First-principles data

At the harmonic transition-state theory on r2SCAN+rVV10//rev-vdW-DF2 level, Al(C2H5)3* → Al(C2H5)2* + C2H5* on Ta-precovered, Al-terminated Al3Ta(110) (17.9 Ta/nm²) (1.4 nm² cell) (remark: the same calculation in rev-vdW-DF2 missed its lab check on clean surfaces' barriers; no saddle, as the path falls straight to the products; may be too fast, as any rise to the separated fragments isn't counted) shows a log10 of the reaction probability per collision from the gas (300 °C) of 0.0.
At the r2SCAN meta-GGA level, an O atom (bonded to 1 In and 2 Ga; to 1 In, 2 Ga and 1 Zn without the defect; 2.42 Å from the defect) at an O vacancy (charge +2; the missing O was bonded to 1 In, 1 Ga and 1 Zn; nearest metals Ga at 2.4 Å, In at 2.5 Å, Zn at 2.6 Å, Ga at 2.8 Å and Zn at 3.3 Å) in underdense amorphous InGaZnO4 of density 5.24 g/cm³ (remark: such values missed their lab check; a learned potential made the glass) shows a quadrupole coupling C_Q of ¹⁷O of 4.78 MHz and a field-gradient asymmetry η of 0.65.
According to HSE06-D3//r2SCAN+rVV10, CF adsorbed on the α-cristobalite SiO2 (101) surface with 2.4 OSiMe3 nm⁻² and 2.4 OH nm⁻² (coverage 0.61 per nm², reacted: C2H3F (with CH3 from the surface, on Si)) (remark: not checked against measurements; one of several forms of this termination; other products may be lower) has a reactive adsorption energy from the gas (negative if exothermic) of -3.26 eV.
According to r2SCAN+rVV10, initially adsorbate-free p(2×2) buckled-dimer Si0.5Ge0.5(100), bearing 9.8 adsorbed H atoms per nm² (1.23 nm² cell) (remark: a rebuilt layer, which a real surface needn't reach; one random arrangement of the alloy) has a mean Bader charge (added H bonded to 1 Si) of -0.67 e and a mean H-Si bond length (added H bonded to 1 Si) of 1.491 Å.
According to r2SCAN+rVV10, OH/H2O-terminated AlN(0001) (3:1, one ligand on every top Al) after HCl adsorption at 8.0 nm⁻² (1.00 nm² cell) (remark: a rebuilt layer, which a real surface needn't reach; from a provisional projection; the polar slab has an unscreened field; the starting surface has a lower form) has a mean ICOHP of the intact back bonds to N before the modification (surface Al bonded to 1 Cl of the added atoms) of -5.72 eV and a mean ICOHP of the intact back bonds to N after the modification (surface Al bonded to 1 Cl of the added atoms) of -5.50 eV.
According to r2SCAN+rVV10//rev-vdW-DF2, the reaction SiH3N(CH3)2* → N(CH3)2* + SiH3* on Si-terminated NbSi2(10-12) precovered with 3.9 N(CH3)2 per nm² (1.53 nm² cell) (remark: the same calculation in rev-vdW-DF2 missed its lab check on clean surfaces' barriers; an adsorbed state may be short-lived; the layer rearranges into a higher form than its reference, and a lower one may exist; the barrier may be far too high, as the top wasn't joined to the reactant; a lower path, on which other bonds change too, may exist; no saddle, as the path falls straight to the products) has an energy of the proposed path's top above the adsorbed reactant of 0.91 eV.
According to r2SCAN + transition-state theory, hydrogen interstitial (H_i) in amorphous In-Si oxide with In:Si = 14:1 (152-atom sample no. 6) (remark: a learned potential made the glass; the activation energy is too high, to judge by measurements on In-Ga-Zn oxides) has a log10 of the defect's diffusivity in cm²/s (charge +1, at 100 °C) of -19.6, a log10 of the defect's diffusivity in cm²/s (charge +1, at 200 °C) of -15.8, a log10 of the defect's diffusivity in cm²/s (charge +1, at 300 °C) of -13.3 and a log10 of the defect's diffusivity in cm²/s (charge +1, at 400 °C) of -11.5.
According to r2SCAN-D4/SMD//B3LYP-D4, the aqueous cleavage of the Zn-O bond of Zn(OH)(H2O)2-OGa(OH)2(H2O) (a cluster model of an oxide of In, Ga, Zn or Sn, such as IGZO or ITO) by HF with H3O⁺ (3 further explicit waters, etchant at 1 mol/L, its parts already together, a path on which the metal first binds the new group) (remark: this method missed its lab check; includes the metal's uptake of water; the metal may hold too few waters; forms with a further bridge, which can be much lower, were left out) has a Gibbs energy of the reactant complex relative to the separated reactants (25 °C) of -83.7 kJ/mol and a Gibbs energy of the first transition state relative to the separated reactants (Zn-F forms, 25 °C) of -53.3 kJ/mol.
According to r2SCAN + T-matrix, P on O's site in MgO (Fm-3m) (neutral, 1 unpaired electron) (remark: not checked against measurements; leaves out scattering by the defect's spin or reorientation; the change in the bonds probably reaches beyond the atoms calculated) has a lowest resonant phonon-scattering frequency (sharp or broad, from the scattering phase shifts) of 5.9 THz.
According to r2SCAN molecular dynamics, the recoil ejection of SiBr from the surface of Br-substituted H:Si(100)-(2×1) (0.8 Br/nm² replacing H, originally one H per dimer atom) (kick along the outward normal to the group SiBr as a whole, which has 3 Si-Si bonds to the surface and whose Si lies 2.08 Å below the highest atom, 1.18 nm² cell at 0 K) (remark: not checked against measurements; it's so stretched that it may come apart) has an outward kinetic energy left to the SiBr once it has escaped (estimated after a recoil of 20.13 eV) of 9.16 eV.
At the HSE06 at r2SCAN's lattice level, Mg on Si's site next to a vacancy of C in 4H-SiC (P63mc) (4H polytype, charge 0, Cs symmetry, local vibrational mode: the 3rd highest of 3, mostly of atoms other than the defect's Mg, in a phonon gap) (remark: its lab check passed, but had no case like this) shows a harmonic wavenumber of 686 cm-1.
At the G0W0@ωB97X-D3(BJ)//ωB97X-D3(BJ) level, gaseous BMe2(NC4H8) (name: dimethyl(pyrrolidino)borane) shows a binding energy of occupied level 1 (counted from the highest, with levels of like energy grouped) of 9.0 eV, a binding energy of occupied level 2 (counted from the highest, with levels of like energy grouped) of 10.7 eV, a binding energy of occupied level 3 (counted from the highest, with levels of like energy grouped) of 11.9 eV, a binding energy of occupied level 4 (counted from the highest, with levels of like energy grouped) of 12.1 eV, a binding energy of occupied level 5 (counted from the highest, with levels of like energy grouped) of 12.3 eV and a binding energy of occupied level 6 (counted from the highest, with levels of like energy grouped) of 13.2 eV.